compound  space group  system  experiment  functional  remark  result
gaseous Cr(CO)5(NCMe)⁻  -  doublet, in loosely held pieces, anion of: (acetonitrile)pentacarbonylchromium  -  ωB97X-D3(BJ)  -  minimum Cr-C distance 1.816 angstrom; Cr–N separation 6.555 angstrom
Y2O3 (bixbyite), (111) surface, no adsorbates  -  reaction YCl3* + pyridine(g) → YCl3(py)* (py = pyridine) at a top Y atom (originally bonded to 5 O), lateral cell area of 1.94 nm²  -  r2SCAN+rVV10  not checked against measurements; a state may be metastable  reaction energy of the ligand's uptake -0.41 eV
the gas-phase ligand exchange TiF4 + In(CH3)3 → Ti(CH3)F3 + In(CH3)2F  -  -  -  transition-state theory with Eckart tunneling on PBE0-D3(BJ)//ωB97X-D3(BJ)  not checked against measurements; a lower saddle may exist; overstated, as the saddle lies below the reactants  log10 of the high-pressure-limit rate constant (cm³ molecule⁻¹ s⁻¹) at 100 °C -18.6; log10 of the high-pressure-limit rate constant (cm³ molecule⁻¹ s⁻¹) at 200 °C -16.6; log10 of the high-pressure-limit rate constant (cm³ molecule⁻¹ s⁻¹) at 300 °C -16.0; log10 of the high-pressure-limit rate constant (cm³ molecule⁻¹ s⁻¹) at 400 °C -15.8
N1 Ti1(113) slab  Fm-3m  unreconstructed vicinal of Ti-terminated (111), edge termination lowest in energy in PBEsol at midpoint chemical potentials, minimum coordination 3 (on N), Δn_N = +1.3 per period relative to crystal and terraces  N1 Ti1 (Fm-3m): work function = 3.74 eV  GGA-PBEsol  not checked against measurements  work function 4.5 eV
bare Ru(0001)  -  band of the C-C stretch of CH bonded to two C and Ru (mixed with the bend of CH bonded to two C and two Ru; the 4th highest in wavenumber of 4 such; one mode per cell) at the reacting site after the step RuCp2 → C10H9Ru* + H* (RuCp2 dissociates at a C-H bond of a ring), 1.0 nm² cell  -  GGA-PBEsol  the product may have lower forms  average interatomic distance in the bonds that stretch 1.433 angstrom
reaction Ir(CH2CHCHCH2)(Cp)* + O* → Ir(CH2CHCCH2)(Cp)* + OH* on Ir(211)  -  -  -  rev-vdW-DF2  this method missed its lab check; the barrier may be far too high, as the path may not begin at the reactant's lowest pose  reaction barrier referenced to the separately adsorbed reactants 1.70 eV
amorphous In-Ga-Zn oxide (In:Ga:Zn = 2:3:1)  -  O atom (neighbours Ga at 1.84 Å (which has 4 O), Zn at 2.02 Å (4 O), In at 2.04 Å (5 O)), defect-free, quenched sample 1, 1 eV broadening, energy scale calibrated to ZnO's measured peak  -  r2SCAN with a full core hole  such values missed their lab check; a learned potential made the glass  O K-edge absorption threshold (taken at a cross-section of 0.25 Mb) 531.70 eV; centroid energy of the O K-edge absorption spectrum between 528 and 548 eV 539.01 eV; X-ray absorption peak energy Ep (O K edge, 1st of 3 peaks) 533.5 eV; O K-edge XAS peak position (peak 2 of 3) 540.1 eV; E_peak (O K-edge absorption, peak 3 of 3) 544.2 eV
Ga-Zn-O in the amorphous phase (Ga:Zn at. ratio 1:5)  -  O atom (bonded to 4 Zn; 2.64 Å from the defect) at an O vacancy holding one H (charge -1; as H on metal; the missing O was bonded to 2 Ga and 1 Zn; nearest metals Ga at 1.4 Å, Ga at 1.6 Å, Zn at 1.7 Å, Zn at 3.2 Å and Zn at 3.3 Å)  -  r²SCAN  such values missed their lab check; a learned potential made the glass; it may ionize in a larger cell; metals trap two of the electrons, and in HSE06 such forms are almost never as stable as charge +1  ¹⁷O C_Q 2.04 MHz; quadrupolar asymmetry parameter ηQ 0.70
3C-SiC  F-43m  Cr on Si's site, 3C polytype, charge 0, spin 1, about Td symmetry, nucleus: C with 4 Si at 1.89 Å, 3.62 Å from the atom with the most spin, mean of 12 alike  -  DD-PBE0 on HSE06 geometries  -  ¹³C isotropic hyperfine parameter a_iso 0.20 MHz; ¹³C anisotropic hyperfine parameter b (A∥ = a + 2b) 0.47 MHz; spin density integrated over the atom's Voronoi cell 0.000 electrons
β-Si3N4(0001) surface with 6.0 F atoms and 6.0 NH groups per nm²  -  etch step (*N)2(*NH)SiF + HF(g) + NH3(g) → (*N)(*NH)SiF2 + *NH + NH3(g) (HF breaking the Si-N back bond (to *N), with NH3 as the proton's relay), periodic slab with a lateral area of 1.50 nm²  -  HSE06-D3(BJ)//r2SCAN+rVV10 with a CCSD(T) cluster correction  not checked against measurements  pre-reaction coadsorption energy of the two molecules (negative values indicate binding) -0.99 eV
HfF4 surface with (100) orientation  -  ligand transfer F* + BCl3 → Cl* + BFCl2, which hands Cl to a top Hf atom (originally bonded to 6 F; already with 1 Cl in place of as many F), lateral cell area of 1.52 nm²  -  HSE06-D3(BJ)//r2SCAN+rVV10  r2SCAN+rVV10 missed its lab check on barriers; no saddle was found  forward activation barrier starting from the adsorbed reactant 0.48 eV
amorphous SiO2 with a surface OH density of 4.1 nm⁻²  -  band of the C-C stretch of CH3 bonded to C (mixed with the C-C stretch of CH2 bonded to C and Si; one mode per cell) at the reacting site before the step O-H* + O-Si(nPr)Cl2* → (O)2Si(nPr)Cl* + HCl (earlier: Si(nPr)Cl3 binds at O-H and loses Cl as HCl), lateral cell size 1.5 nm²  -  rev-vdW-DF2  not checked against measurements; one small patch, and a learned potential made the glass  IIR per cell (E ⊥ surface) 0.5 km/mol
silicon vacancy close to the Si(001)/Si4O5N2 interface  -  d = 0.6 Å into Si from interface 2, site coordinated by 2 O and 2 Si atoms  -  TASK  one site in one model; one charge is only metastable; includes a wider rearrangement of the stack; the carrier is trapped on other atoms nearby; the same calculation in HSE06 missed its lab check  (+1/0) charge transition level above the Si VBM -1.21 eV
w-AlN  -  complex of N-site S and N-site O, charge +1, spin 1/2, about C1 symmetry, nucleus: S with 4 Al at 2.21 to 2.28 Å, part of the defect, 2.28 Å from the atom with the most spin  -  DD-PBE0 on HSE06 geometries  this charge is never the stable one  ³³S NQCC -1.26 MHz; spin density integrated over the atom's Voronoi cell -0.001 electrons
ligand-transfer intermediate in the gas-phase reaction HfF4 + In(CH3)3 → Hf(CH3)F3 + In(CH3)2F  -  singlet, with both the reactant and the product bonds  -  r2SCAN-D4//ωB97X-D3(BJ)  not checked against measurements  ΔH(298 K) relative to separated reactants -51.0 kJ/mol
Al  Fm-3m  random distribution of Ni on the Al sublattice, c = 12.0/100 per lattice site, no phonons, direction-averaged  -  r2SCAN + Kubo-Greenwood on PBEsol geometries  -  residual (zero-temperature) resistivity 21.8 micro-ohm cm; concentration-normalised residual resistivity of the defects 1.8 μΩ cm per % of sites
wurtzite ZnO  P6_3mc  Zn-site Ir, charge +2, spin 1/2, about Cs symmetry, nucleus: O with 4 Zn at 1.94 to 1.98 Å, 5.05 Å from the atom with the most spin, mean of 2 alike  -  r2SCAN on HSE06 geometries  sensitive to the k-mesh  oxygen-17 quadrupole coupling constant (QCC) -0.41 MHz; spin density integrated over the atom's Voronoi cell 0.007 electrons
chlorinated rutile TiO2(110), with 2.6 terminal Cl and 2.6 bridging Cl per nm²  -  O atom (bonded to H and C, and to Ti of the surface; donating an H bond to Cl) of intact adsorbed MeOH, surface coverage 0.87 nm⁻²  -  PBEsol ΔSCF on r2SCAN+rVV10 geometries  not checked against measurements  O 1s core-level shift relative to O bonded to H and C in gas-phase methanol 0.07 eV
As1 Ga1  F-43m  N_As at the As core of the 30° Shockley partial dislocation, Burgers vector 1/6⟨112⟩, line along ⟨110⟩, glide plane (111), core structure: glide set, with its core atoms paired along the line, one defect per 16.0 Å of line  -  r²SCAN  this method missed its lab check in Si; includes the potential of a charged line, which depends on the cell  defect–dislocation interaction energy, attraction counted as positive, Fermi energy 0.1 eV above the valence band edge 0.63 eV; defect–dislocation interaction energy, attraction counted as positive, Fermi energy 0.65 eV above the valence band edge 1.10 eV
amorphous InGaZnO4 with a surface OH density of 6.9 nm⁻²  -  band of the O-H stretch of OH bonded to Ga and Ti (one mode per cell) at the reacting site after the step O-H* + TiCl4 → O-TiCl3* + HCl, lateral cell size 1.2 nm²  -  GGA-PBEsol  not checked against measurements; one small patch, and a learned potential made the glass; the product may have lower forms; rough, from few k-points  IR band intensity per simulation cell (sum over both field directions parallel to the surface) 59 km/mol
the aqueous equilibrium [Ru(OH)4(H2O)2] + C6H8O7 ⇌ [Ru(C6H5O7)(OH)(H2O)2] + 3 H2O  -  ligand, in any protonation state: citrate  -  r2SCAN-D4/SMD//B3LYP-D4 with no outer waters  not checked against measurements, and ωB97M-V/SMD's mean absolute error on binding constants is 9.3 log units  log10(Keq) at T = 25 °C 16.5
SiO2 on 4H-SiC(11-20)  -  C atom (bonded to 4 Si at 1.88 Å; 3.1 Å from the defect's centre; 3.7 Å into the 4H-SiC from the interface) at a C vacancy (charge 0; 6.9 Å into the 4H-SiC from the interface) in a stack  -  HSE06 ΔSCF  atoms' shifts narrowly missed their lab check; one small model of the interface  C 1s XPS peak shift toward higher binding energy relative to the mean line inside defect-free 4H-SiC -0.03 eV
an O vacancy near the interface of orthorhombic HfO2(100) on amorphous SiO2  -  0.3 Å into the orthorhombic HfO2 from interface 1, at a site bonded to 2 Hf + 1 Si  -  HSE  one site in one model; this method missed its lab check; includes rebonding  ΔQ between the relaxed geometries of charge states +2 and 0 12.9 amu^½ Å
reaction of aqueous HF2⁻ with the SiF3–SbH2 cluster (Sb-doped Si model) breaking the Si–Sb bond  -  extra explicit waters: 3, etchant: 1 M, mechanism: associative  -  r2SCAN-D4/SMD//B3LYP-D4  this method missed its lab check  free energy of the pre-reaction complex with respect to the isolated reactants at 25 °C 25.4 kJ/mol; relative Gibbs energy of TS1 (Si-F formation, 25 °C, separated reactants taken as zero) 26.7 kJ/mol; relative Gibbs energy of intermediate 1 (adduct, 25 °C, separated reactants = 0) -13.1 kJ/mol; ΔG_TS2 (Si-F bond forming + H transfer, T = 25 °C, relative to the free reactants) 4.6 kJ/mol; G(INT2, adduct) − G(separated reactants) at 25 °C -13.5 kJ/mol; relative free energy ΔG of the bond-cleaved intermediate Int3 bearing a new group on the centre at 25 °C (separated reactants taken as zero) -22.8 kJ/mol